Simulation summary

Within r2SCAN+rVV10, MoCl5 adsorbed on Ir (111), bare (slab cell with a surface area of 1.02 nm²) is found to have a nearest-neighbor distance from the molecule's Mo to surface Ir of 2.50 Å, a nearest-neighbor distance from the molecule's Cl to surface Ir of 2.39 Å, a largest relative Mo–Cl bond length change (elongation) in the adsorbed molecule of 15 % and a q_Bader of the adsorbed molecule of -0.53 e.